First-principles data

## SrAg3Sb2 [No. 12]
DFT (r2SCAN) results
highest zone-centre vibrational wavenumber excluding the longitudinal-optical (LO) shift: 163 cm⁻¹